Crystal & Theory & Remark & Result \\
\hline
CCHCH(O)CHCC* dissociation to CCHCH(O)CCC* + H* at the (10-11) surface of ruthenium & harmonic transition-state theory on r2SCAN+rVV10//rev-vdW-DF2 & the same calculation in rev-vdW-DF2 missed its lab check on barriers & log₁₀ of the forward rate constant k$_{f}$ (s⁻¹) at 200 °C -1.1; log₁₀ of the forward rate constant k$_{f}$ (s⁻¹) at 300 °C 1.6; log₁₀ of the forward rate constant k$_{f}$ (s⁻¹) at 400 °C 3.4; log10 of the reverse rate constant in s⁻¹ at 300 °C, per site at unit coverages 2.5 \\
reaction Mo(Cp)* + O* → Mo(cyclo[CCHCHCHCH])* + OH* on Mo(111) & harmonic transition-state theory on optB88-vdW//rev-vdW-DF2 & the same calculation in rev-vdW-DF2 missed its lab check on barriers & log10 of the forward rate constant in site⁻¹ s⁻¹ at 200 °C and unit coverages -1.6; log10 of the forward rate constant in site⁻¹ s⁻¹ at 300 °C and unit coverages 0.9; log10 of the forward rate constant in site⁻¹ s⁻¹ at 400 °C and unit coverages 2.6; log10 of the reverse rate constant in s⁻¹ at 300 °C, per site at unit coverages 8.5 \\